SiF3CH3/t-WSi2(112) (Si-terminated)
functional: detailed balance with unit sticking on optB88-vdW//rev-vdW-DF2
remark: the same calculation in rev-vdW-DF2 missed its lab check on binding energies
base-10 logarithm of the desorption rate constant in s⁻¹ at 200 °C: 12.0
base-10 logarithm of the desorption rate constant in s⁻¹ at 300 °C: 12.5
base-10 logarithm of the desorption rate constant in s⁻¹ at 400 °C: 12.8

SiI4 adsorbed on Co/Si-terminated CoSi(100)
functional: detailed balance with unit sticking on rev-vdW-DF2
remark: this method missed its lab check on binding energies; an adsorbate has partly split
base-10 logarithm of the desorption rate constant in s⁻¹ at 200 °C: -19.6
base-10 logarithm of the desorption rate constant in s⁻¹ at 300 °C: -13.3
base-10 logarithm of the desorption rate constant in s⁻¹ at 400 °C: -9.0

C2H6 adsorbate on Al3Ti(110), Al-terminated
functional: detailed balance with unit sticking on optB88-vdW//rev-vdW-DF2
remark: the same calculation in rev-vdW-DF2 missed its lab check on binding energies
base-10 logarithm of the desorption rate constant in s⁻¹ at 200 °C: 11.4
base-10 logarithm of the desorption rate constant in s⁻¹ at 300 °C: 11.7
base-10 logarithm of the desorption rate constant in s⁻¹ at 400 °C: 11.8

SiCl3N(CH3)2 adsorbed on Ru/Si-terminated CsCl-type RuSi(110)
functional: detailed balance with unit sticking on r²SCAN+rVV10//rev-vdW-DF2
remark: the same calculation in rev-vdW-DF2 missed its lab check on binding energies
base-10 logarithm of the desorption rate constant in s⁻¹ at 200 °C: 8.5
base-10 logarithm of the desorption rate constant in s⁻¹ at 300 °C: 9.9
base-10 logarithm of the desorption rate constant in s⁻¹ at 400 °C: 11.0

AlH2Cl adsorbed on Al/Sc-terminated Al3Sc(111)
functional: detailed balance with unit sticking on optB88-vdW//rev-vdW-DF2
remark: the same calculation in rev-vdW-DF2 missed its lab check on binding energies; some starts fell apart, so it may be short-lived
base-10 logarithm of the desorption rate constant in s⁻¹ at 200 °C: -0.7
base-10 logarithm of the desorption rate constant in s⁻¹ at 300 °C: 2.3
base-10 logarithm of the desorption rate constant in s⁻¹ at 400 °C: 4.4

AlF3 adsorbed on the Mo(110) surface
functional: detailed balance with unit sticking on rev-vdW-DF2
remark: this method missed its lab check on binding energies
base-10 logarithm of the desorption rate constant in s⁻¹ at 200 °C: -3.6
base-10 logarithm of the desorption rate constant in s⁻¹ at 300 °C: -0.2
base-10 logarithm of the desorption rate constant in s⁻¹ at 400 °C: 2.2

CH2NH adsorbed on the (010) surface of NiSi with mixed Ni/Si termination (lattice parameters b < a < c)
functional: detailed balance with unit sticking on r²SCAN+rVV10//rev-vdW-DF2
remark: the same calculation in rev-vdW-DF2 missed its lab check on binding energies
base-10 logarithm of the desorption rate constant in s⁻¹ at 200 °C: -11.7
base-10 logarithm of the desorption rate constant in s⁻¹ at 300 °C: -6.6
base-10 logarithm of the desorption rate constant in s⁻¹ at 400 °C: -3.0

CH3CCH adsorbate on Mo3Si(110), Si-terminated
functional: detailed balance with unit sticking on r²SCAN+rVV10//rev-vdW-DF2
remark: the same calculation in rev-vdW-DF2 missed its lab check on binding energies
base-10 logarithm of the desorption rate constant in s⁻¹ at 200 °C: -6.4
base-10 logarithm of the desorption rate constant in s⁻¹ at 300 °C: -2.2
base-10 logarithm of the desorption rate constant in s⁻¹ at 400 °C: 0.7

Al(CH3)Cl2* on Al/Ni-terminated NiAl(110)
functional: detailed balance with unit sticking on r²SCAN+rVV10//rev-vdW-DF2
remark: the same calculation in rev-vdW-DF2 missed its lab check on binding energies
base-10 logarithm of the desorption rate constant in s⁻¹ at 200 °C: -0.1
base-10 logarithm of the desorption rate constant in s⁻¹ at 300 °C: 2.9
base-10 logarithm of the desorption rate constant in s⁻¹ at 400 °C: 4.9

CH3C(CH3)O adsorbed on the Ir(111) surface
functional: detailed balance with unit sticking on optB88-vdW//rev-vdW-DF2
remark: the same calculation in rev-vdW-DF2 missed its lab check on binding energies
base-10 logarithm of the desorption rate constant in s⁻¹ at 200 °C: 10.7
base-10 logarithm of the desorption rate constant in s⁻¹ at 300 °C: 12.1
base-10 logarithm of the desorption rate constant in s⁻¹ at 400 °C: 13.0

Al(CH3CH(CH2)CH3)F2/Al3Ta(110) (Al-terminated)
functional: detailed balance with unit sticking on RPBE//rev-vdW-DF2
remark: the same calculation in rev-vdW-DF2 missed its lab check on binding energies
base-10 logarithm of the desorption rate constant in s⁻¹ at 200 °C: 5.0
base-10 logarithm of the desorption rate constant in s⁻¹ at 300 °C: 7.3
base-10 logarithm of the desorption rate constant in s⁻¹ at 400 °C: 8.9

O2 adsorbate on Mo5Si3(110), Si-terminated
functional: detailed balance with unit sticking on r²SCAN+rVV10//rev-vdW-DF2
remark: the same calculation in rev-vdW-DF2 missed its lab check on binding energies; some starts fell apart, so it may be short-lived
base-10 logarithm of the desorption rate constant in s⁻¹ at 200 °C: -12.4
base-10 logarithm of the desorption rate constant in s⁻¹ at 300 °C: -7.4
base-10 logarithm of the desorption rate constant in s⁻¹ at 400 °C: -3.9

RhF3 adsorbed on the Rh(111) surface
functional: detailed balance with unit sticking on rev-vdW-DF2
remark: this method missed its lab check on binding energies; some starts fell apart, so it may be short-lived
base-10 logarithm of the desorption rate constant in s⁻¹ at 200 °C: -20.9
base-10 logarithm of the desorption rate constant in s⁻¹ at 300 °C: -14.2
base-10 logarithm of the desorption rate constant in s⁻¹ at 400 °C: -9.6

adsorbed MoI3 on the Mo–Si-terminated t-MoSi2(110) surface (t = tetragonal)
functional: detailed balance with unit sticking on RPBE//rev-vdW-DF2
remark: the same calculation in rev-vdW-DF2 missed its lab check on binding energies
base-10 logarithm of the desorption rate constant in s⁻¹ at 200 °C: -21.2
base-10 logarithm of the desorption rate constant in s⁻¹ at 300 °C: -14.3
base-10 logarithm of the desorption rate constant in s⁻¹ at 400 °C: -9.4

SiH2I2 on the Si/Ti-terminated C54 TiSi2(131) surface (a < b < c setting)
functional: detailed balance with unit sticking on optB88-vdW//rev-vdW-DF2
remark: the same calculation in rev-vdW-DF2 missed its lab check on binding energies; an adsorbate has partly split; some starts fell apart, so it may be short-lived
base-10 logarithm of the desorption rate constant in s⁻¹ at 200 °C: -6.8
base-10 logarithm of the desorption rate constant in s⁻¹ at 300 °C: -2.7
base-10 logarithm of the desorption rate constant in s⁻¹ at 400 °C: 0.2

CH3CHCH2 adsorbed on Ni-terminated δ-Ni2Si(100) (axes b < a < c)
functional: detailed balance with unit sticking on RPBE//rev-vdW-DF2
remark: the same calculation in rev-vdW-DF2 missed its lab check on binding energies
base-10 logarithm of the desorption rate constant in s⁻¹ at 200 °C: 11.1
base-10 logarithm of the desorption rate constant in s⁻¹ at 300 °C: 12.1
base-10 logarithm of the desorption rate constant in s⁻¹ at 400 °C: 12.7

Co(CO)3(NO)* on Al/Co-terminated CoAl(110)
functional: detailed balance with unit sticking on r²SCAN+rVV10//rev-vdW-DF2
remark: the same calculation in rev-vdW-DF2 missed its lab check on binding energies; some starts fell apart, so it may be short-lived; the slab's lower magnetic state isn't used
base-10 logarithm of the desorption rate constant in s⁻¹ at 200 °C: -15.4
base-10 logarithm of the desorption rate constant in s⁻¹ at 300 °C: -9.5
base-10 logarithm of the desorption rate constant in s⁻¹ at 400 °C: -5.4

HCN adsorbed on N/Ti-terminated TiN(100)
functional: detailed balance with unit sticking on optB88-vdW//rev-vdW-DF2
remark: the same calculation in rev-vdW-DF2 missed its lab check on binding energies
base-10 logarithm of the desorption rate constant in s⁻¹ at 200 °C: 9.2
base-10 logarithm of the desorption rate constant in s⁻¹ at 300 °C: 10.5
base-10 logarithm of the desorption rate constant in s⁻¹ at 400 °C: 11.3

CH3CH(CH3)NH2 on the Al-terminated (001) surface of θ-phase CuAl2
functional: detailed balance with unit sticking on rev-vdW-DF2
remark: this method missed its lab check on binding energies
base-10 logarithm of the desorption rate constant in s⁻¹ at 200 °C: 5.4
base-10 logarithm of the desorption rate constant in s⁻¹ at 300 °C: 7.3
base-10 logarithm of the desorption rate constant in s⁻¹ at 400 °C: 8.7

TiCl3 bound to the Si-terminated (210) face of TiSi (unit cell with b < c < a)
functional: detailed balance with unit sticking on rev-vdW-DF2
remark: this method missed its lab check on binding energies
base-10 logarithm of the desorption rate constant in s⁻¹ at 200 °C: -15.2
base-10 logarithm of the desorption rate constant in s⁻¹ at 300 °C: -9.4
base-10 logarithm of the desorption rate constant in s⁻¹ at 400 °C: -5.4

CH2C(OH)CHCO adsorbed on the Ru(0001) surface
functional: detailed balance with unit sticking on r²SCAN+rVV10//rev-vdW-DF2
remark: the same calculation in rev-vdW-DF2 missed its lab check on binding energies
base-10 logarithm of the desorption rate constant in s⁻¹ at 200 °C: -22.4
base-10 logarithm of the desorption rate constant in s⁻¹ at 300 °C: -15.0
base-10 logarithm of the desorption rate constant in s⁻¹ at 400 °C: -9.9

O2* on Al/Rh-terminated RhAl(110)
functional: detailed balance with unit sticking on RPBE//rev-vdW-DF2
remark: the same calculation in rev-vdW-DF2 missed its lab check on binding energies; some starts fell apart, so it may be short-lived
base-10 logarithm of the desorption rate constant in s⁻¹ at 200 °C: 9.6
base-10 logarithm of the desorption rate constant in s⁻¹ at 300 °C: 10.7
base-10 logarithm of the desorption rate constant in s⁻¹ at 400 °C: 11.6

Si-terminated PtSi(011) slab (axes b < a < c) carrying adsorbed SiO
functional: detailed balance with unit sticking on optB88-vdW//rev-vdW-DF2
remark: the same calculation in rev-vdW-DF2 missed its lab check on binding energies
base-10 logarithm of the desorption rate constant in s⁻¹ at 200 °C: -9.9
base-10 logarithm of the desorption rate constant in s⁻¹ at 300 °C: -5.3
base-10 logarithm of the desorption rate constant in s⁻¹ at 400 °C: -2.1

HCN* on Co/Si-terminated CoSi2(110)
functional: detailed balance with unit sticking on RPBE//rev-vdW-DF2
remark: the same calculation in rev-vdW-DF2 missed its lab check on binding energies
base-10 logarithm of the desorption rate constant in s⁻¹ at 200 °C: 9.4
base-10 logarithm of the desorption rate constant in s⁻¹ at 300 °C: 10.7
base-10 logarithm of the desorption rate constant in s⁻¹ at 400 °C: 11.7

CH3CH2CH3 adsorbed on the W(110) surface
functional: detailed balance with unit sticking on optB88-vdW//rev-vdW-DF2
remark: the same calculation in rev-vdW-DF2 missed its lab check on binding energies
base-10 logarithm of the desorption rate constant in s⁻¹ at 200 °C: 10.8
base-10 logarithm of the desorption rate constant in s⁻¹ at 300 °C: 11.5
base-10 logarithm of the desorption rate constant in s⁻¹ at 400 °C: 12.0

Al(N(CH3)2)2Cp adsorbed on Al-terminated RuAl(100)
functional: detailed balance with unit sticking on r²SCAN+rVV10//rev-vdW-DF2
remark: the same calculation in rev-vdW-DF2 missed its lab check on binding energies
base-10 logarithm of the desorption rate constant in s⁻¹ at 200 °C: -11.5
base-10 logarithm of the desorption rate constant in s⁻¹ at 300 °C: -5.6
base-10 logarithm of the desorption rate constant in s⁻¹ at 400 °C: -1.6

adsorbed HCHO on Sc–Si-terminated ScSi(010) (lattice constants ordered c < a < b)
functional: detailed balance with unit sticking on RPBE//rev-vdW-DF2
remark: the same calculation in rev-vdW-DF2 missed its lab check on binding energies
base-10 logarithm of the desorption rate constant in s⁻¹ at 200 °C: 0.1
base-10 logarithm of the desorption rate constant in s⁻¹ at 300 °C: 2.9
base-10 logarithm of the desorption rate constant in s⁻¹ at 400 °C: 4.9

SiI3OC(CH3)(CHC(CH3)(O)) adsorbed on Si-terminated MnP-type RhSi(011) (axes b < a < c)
functional: detailed balance with unit sticking on r²SCAN+rVV10//rev-vdW-DF2
remark: the same calculation in rev-vdW-DF2 missed its lab check on binding energies; a lower, chelated state may have been missed
base-10 logarithm of the desorption rate constant in s⁻¹ at 200 °C: -9.2
base-10 logarithm of the desorption rate constant in s⁻¹ at 300 °C: -4.2
base-10 logarithm of the desorption rate constant in s⁻¹ at 400 °C: -0.6

surface ring cyclo[CH(CH2CH3)CH2CH2CH2CH2] on Si-terminated IrSi(011) (in the setting with b < a < c)
functional: detailed balance with unit sticking on optB88-vdW//rev-vdW-DF2
remark: the same calculation in rev-vdW-DF2 missed its lab check on binding energies
base-10 logarithm of the desorption rate constant in s⁻¹ at 200 °C: 8.7
base-10 logarithm of the desorption rate constant in s⁻¹ at 300 °C: 10.1
base-10 logarithm of the desorption rate constant in s⁻¹ at 400 °C: 11.0

atomic I adsorbed on Mo/N-terminated β-Mo2N(001)
functional: detailed balance with unit sticking on RPBE//rev-vdW-DF2
remark: the same calculation in rev-vdW-DF2 missed its lab check on binding energies
base-10 logarithm of the desorption rate constant in s⁻¹ at 200 °C: -18.2
base-10 logarithm of the desorption rate constant in s⁻¹ at 300 °C: -12.6
base-10 logarithm of the desorption rate constant in s⁻¹ at 400 °C: -8.7

CH3Cl* on Si/Ti-terminated Ti5Si3(0001)
functional: detailed balance with unit sticking on rev-vdW-DF2
remark: this method missed its lab check on binding energies; the program warned about an electronic state; some starts fell apart, so it may be short-lived
base-10 logarithm of the desorption rate constant in s⁻¹ at 200 °C: 7.7
base-10 logarithm of the desorption rate constant in s⁻¹ at 300 °C: 9.0
base-10 logarithm of the desorption rate constant in s⁻¹ at 400 °C: 9.8

Al(N(CH3)2)2F(ads) on aluminum-terminated γ-TiAl(110)
functional: detailed balance with unit sticking on optB88-vdW//rev-vdW-DF2
remark: the same calculation in rev-vdW-DF2 missed its lab check on binding energies
base-10 logarithm of the desorption rate constant in s⁻¹ at 200 °C: -10.7
base-10 logarithm of the desorption rate constant in s⁻¹ at 300 °C: -5.4
base-10 logarithm of the desorption rate constant in s⁻¹ at 400 °C: -1.7